Computed values

According to rev-vdW-DF2, Hg substituting for Tl in TlPdF3 in Pm-3m (1 in 8) has an average DOS within approximately ±0.4 eV of the Fermi level of 0.315 states/eV per atom.
According to PBEsol+D3(BJ), a neutral He interstitial defect (He_i) in Zn-Ga-Al compound Zn3Ga3Al in R-3, rhombohedral (calculated in a cell of 28 atoms) has an average DOS within approximately ±0.4 eV of the Fermi level of 0.289 states/eV per atom.
According to DFT (PBEsol), the Y-Cu-Al compound YCuAl2 in C2/m, monoclinic has an average DOS within approximately ±0.4 eV of the Fermi level of 0.534 states/eV per atom.
According to r²SCAN+SOC, a neutral H interstitial defect (H_i) in AlHf2N MAX phase (calculated in a cell of 32 atoms) has an average DOS within approximately ±0.4 eV of the Fermi level of 0.321 states/eV per atom.
At the HSEsol level, a neutral N vacancy defect (Vac_N) in Ni6In2N (nickel indium nitride) in Fm-3m, cubic (calculated in a cell of 36 atoms) (remark: doubtful: the average over energy may be far from the value at the Fermi level itself, and can even change the other way) shows an average DOS within approximately ±0.4 eV of the Fermi level of 0.368 states/eV per atom.
At the r²SCAN+D3(BJ) level, O substituting for F (site 5 of 6) in AuAs2F12 in P-1 (1 in 24) shows an average DOS within approximately ±0.4 eV of the Fermi level of 0.096 states/eV per atom.
According to HSE06 hybrid DFT, HfNiP (hafnium nickel phosphide) in Pnma, orthorhombic has an average DOS within approximately ±0.4 eV of the Fermi level of 0.343 states/eV per atom.
According to BEEF-vdW, W substituting for Ta in TaV2Si6 in C222 (1 in 4) has an average DOS within approximately ±0.4 eV of the Fermi level of 0.411 states/eV per atom.
At the TM level, the Sc-Ru-Pd compound Sc4Ru3Pd in P4/mmm, tetragonal shows an average DOS within approximately ±0.4 eV of the Fermi level of 0.587 states/eV per atom.
At the TM level, a neutral La vacancy in LaNb2Al4 in I4/mmm (28-atom cell) shows an average DOS within approximately ±0.4 eV of the Fermi level of 0.698 states/eV per atom.
According to WC, Zr2VCu3 in R-3m has an average DOS within approximately ±0.4 eV of the Fermi level of 1.141 states/eV per atom, a spin polarization near the Fermi level of 0.62 % and a largest atomic spin magnetic moment of 1.001 μB.
According to DFT (PBEsol), a substitutional Co impurity at the Cu site (Co_Cu) (next to 8 Al and 4 Pt) in Pt-Cu-Al compound Pt3Cu2Al3 in P4mm, tetragonal (1 in every 8 substituted) has an average DOS within approximately ±0.4 eV of the Fermi level of 0.396 states/eV per atom.
At the HSE06 hybrid DFT level, Sb substituting for Zn in Ti2ZnN in P63/mmc (1 in 8) shows an average DOS within approximately ±0.4 eV of the Fermi level of 0.330 states/eV per atom.
According to r²SCAN+D3(BJ)-ATM, the Ta-W-Mo compound TaWMo2 in P4/mmm, tetragonal has an average DOS within approximately ±0.4 eV of the Fermi level of 0.445 states/eV per atom.
According to HSE12s, a neutral Sc-on-Y antisite (site 3 of 4) in Y4ScSe7 in Cm (36-atom cell) has an average DOS within approximately ±0.4 eV of the Fermi level of 0.166 states/eV per atom.
According to HSE06 hybrid DFT, Cd substituting for Al (next to 6 Al, 2 Fe and 4 La) in LaFeAl4 in Pmma (1 in 16) has an average DOS within approximately ±0.4 eV of the Fermi level of 0.419 states/eV per atom.